Relaxed structures from a DFT study of these cases:
- bulk monoclinic (P21/c) HfO2; clamped to the polar phase's lattice in its (001) plane, twofold axis a along the polar phase's long axis
- bulk fcc Ir; stress-free
- a shorted capacitor of monoclinic (P21/c) HfO2 (001) between Ir(110) electrodes; 8 cation planes thick, clamped to the polar phase's lattice, twofold axis a along the polar phase's long axis, fcc Ir strained to fit the film, abrupt single-domain model

They can include metastable forms, forms that only their symmetry keeps from distorting, and reference structures, such as a clean host or a free molecule. Many lattices were held, and may come from another functional. Learned potentials proposed many of the starting structures, and made any amorphous part.

A periodic stack of film and electrode (48 Hf, 56 Ir and 96 O atoms), relaxed in r2SCAN+rVV10 with its third lattice vector free:
200
Lattice="5.2214 0 0 0 15.0354 0 2.2345 6.7561 31.6571" pbc="T T T"
Hf 0.22 10.036 0.038
Hf 2.788 2.375 0.114
Hf 2.849 7.347 0.103
Hf 2.856 12.206 0.179
O 1.681 4.013 0.371
O 1.976 9.067 0.471
O 1.635 13.875 0.482
O 3.952 0.811 0.982
O 3.937 5.732 1.008
O 1.23 6.298 1.215
O 1.269 1.223 1.391
O 3.984 10.742 1.377
O 1.297 11.27 1.494
O 3.456 3.066 2.027
O 3.611 13.13 1.987
Hf 2.393 4.802 2.273
O 3.262 7.857 2.302
Hf 2.416 14.758 2.324
Hf 2.434 9.705 2.461
Hf 5.015 1.934 2.714
Hf 5.012 6.937 2.681
O 0.679 8.73 2.925
Hf 5.036 11.926 2.85
O 0.856 3.643 2.965
O 0.944 13.618 3.094
O 3.889 5.37 3.673
O 3.905 15.414 3.686
O 1.383 0.899 3.949
O 1.376 5.923 3.861
O 3.879 10.387 3.864
O 1.377 10.883 4.027
O 4.423 2.636 4.652
O 4.529 7.554 4.741
O 4.382 12.693 4.716
Hf 5.46 4.381 4.881
Hf 5.48 14.411 4.949
Hf 5.44 9.348 4.972
Hf 2.852 1.527 5.334
Hf 2.856 6.531 5.291
Hf 2.838 11.536 5.416
O 1.906 8.313 5.502
O 1.81 3.259 5.562
O 1.788 13.267 5.652
O 3.985 4.978 6.293
O 3.978 15.017 6.337
O 3.999 9.997 6.387
O 1.273 5.525 6.478
O 1.274 15.549 6.547
O 1.27 10.506 6.569
O 3.445 2.24 7.273
O 3.399 7.204 7.277
O 3.431 12.25 7.349
Hf 2.408 3.978 7.489
Hf 2.426 8.968 7.519
Hf 2.405 14.005 7.553
Hf 5.018 6.127 7.899
Hf 5.035 11.148 7.974
Hf 5.016 16.159 7.951
O 0.786 7.897 8.101
O 0.835 2.859 8.167
O 0.82 12.898 8.209
O 3.884 4.582 8.902
O 3.877 9.608 8.932
O 3.89 14.61 8.959
O 1.373 5.121 9.093
O 1.386 10.122 9.119
O 1.378 15.149 9.15
O 4.443 6.832 9.842
O 4.427 16.871 9.884
O 4.477 11.833 9.951
Hf 5.468 3.572 10.1
Hf 5.449 8.582 10.077
Hf 5.465 13.603 10.153
Hf 2.857 5.726 10.499
Hf 2.837 10.762 10.532
Hf 2.855 15.752 10.562
O 1.832 7.48 10.703
O 1.817 2.455 10.779
O 1.864 12.526 10.774
O 3.989 4.181 11.504
O 3.992 9.224 11.482
O 3.989 14.206 11.573
O 1.284 4.713 11.714
O 1.263 9.734 11.664
O 1.277 14.752 11.758
O 3.473 6.463 12.401
O 3.356 11.418 12.549
O 3.451 16.472 12.49
Hf 2.424 8.194 12.636
Hf 2.409 3.168 12.717
Hf 2.405 13.199 12.759
Hf 5.003 5.319 13.103
Hf 5.043 10.382 13.079
Hf 5.023 15.349 13.17
O 6.1 7.038 13.336
O 5.955 12.175 13.31
O 6.058 17.096 13.398
O 3.884 8.847 14.025
O 3.878 3.796 14.103
O 1.382 9.343 14.189
O 3.884 13.808 14.189
O 1.356 4.317 14.365
O 1.371 14.361 14.378
O 4.318 6.112 14.959
O 4.58 11 15.125
O 4.405 16.086 15.087
Hf 5.445 7.805 15.202
Hf 5.466 17.797 15.336
Hf 5.468 12.794 15.368
Hf 2.826 10.025 15.591
Hf 2.843 4.973 15.728
O 1.995 11.872 15.751
Hf 2.867 14.929 15.778
O 1.804 16.665 16.022
O 1.649 6.602 16.064
O 3.962 8.46 16.559
O 1.275 8.989 16.676
O 3.989 18.507 16.662
O 4.029 13.432 16.835
O 1.321 13.998 17.043
O 1.305 3.884 17.068
O 3.623 5.854 17.571
O 3.285 10.665 17.58
O 3.573 15.716 17.681
Hf 2.401 7.523 17.873
Hf 2.409 12.384 17.948
Hf 2.467 17.355 17.937
Hf 5.038 9.694 18.016
O 5.869 11.532 18.179
Hf 4.998 4.657 18.274
Hf 5.067 14.56 18.402
O 6.359 6.096 18.742
O 6.13 16.299 18.716
O 3.806 8.414 19.101
O 6.461 8.702 19.091
O 3.848 18.257 19.143
Ir 3.702 13.193 20.486
Ir 6.346 13.211 20.569
Ir 6.361 5.693 20.745
Ir 6.34 17.067 20.654
Ir 3.739 5.734 20.827
Ir 3.757 9.492 20.794
Ir 3.739 17.036 20.756
Ir 6.376 9.493 20.852
Ir 2.422 15.036 21.849
Ir 5.037 15.077 21.869
Ir 2.437 11.37 22.039
Ir 5.038 11.454 21.979
Ir 2.446 7.597 22.133
Ir 5.052 7.601 22.081
Ir 2.435 18.891 22.072
Ir 5.04 18.884 22.092
Ir 6.353 16.925 23.339
Ir 3.738 13.277 23.433
Ir 3.734 16.918 23.396
Ir 3.748 5.748 23.54
Ir 6.351 5.732 23.454
Ir 3.751 9.514 23.451
Ir 6.349 9.508 23.469
Ir 6.348 13.254 23.5
Ir 2.441 11.365 24.844
Ir 2.431 18.809 24.813
Ir 5.051 18.818 24.813
Ir 2.431 7.668 24.896
Ir 5.051 7.676 24.895
Ir 5.05 11.364 24.855
Ir 2.432 15.123 24.853
Ir 5.041 15.123 24.864
Ir 3.734 5.703 26.169
Ir 6.356 13.233 26.206
Ir 6.355 16.979 26.24
Ir 6.352 5.719 26.256
Ir 3.748 9.568 26.311
Ir 3.744 13.211 26.274
Ir 3.732 16.973 26.258
Ir 6.35 9.562 26.367
Ir 2.441 7.604 27.617
Ir 5.046 7.596 27.637
Ir 2.43 18.887 27.628
Ir 5.036 18.891 27.578
Ir 2.444 15.032 27.73
Ir 5.046 15.117 27.669
Ir 2.445 11.41 27.834
Ir 5.06 11.451 27.857
Ir 3.726 16.995 28.915
Ir 6.328 16.994 28.857
Ir 3.743 20.755 28.883
Ir 3.743 9.453 28.953
Ir 6.343 20.795 28.965
Ir 6.363 9.422 29.052
Ir 6.358 13.275 29.137
Ir 3.781 13.292 29.222
O 3.635 8.235 30.568
O 6.247 17.777 30.621
O 3.682 18.074 30.608
O 6.578 10.19 30.989
O 6.352 20.387 30.966
Hf 2.424 11.927 31.305
Hf 2.493 6.792 31.435
O 6.848 14.952 31.54
